DFT results

Formula & Space group & Method & Result \\
\hline
CrZr6I12 & #148 & r2SCAN+rVV10 & quadrupole coupling size (Zr) 13.9 MHz; highest NQR line (Zr) 3.74 MHz \\
BaCuSe2 & P4/nmm & r2SCAN+rVV10 & quadrupole coupling size (Cu) 32.6 MHz; highest NQR line (Cu) 16.3 MHz \\
Ti3Ru2Sn3 & #189 & r²SCAN & quadrupole coupling size (Ru) 26.7 MHz; highest NQR line (Ru) 8.02 MHz; field gradient Vzz (Sn) -13.0 ×10²¹ V/m²; field gradient's asymmetry (Sn) 0.53 \\
Ba4SrCl10 & #87 & r2SCAN+rVV10 & quadrupole coupling size (Sr) 0.135 MHz; highest NQR line (Sr) 0.022 MHz \\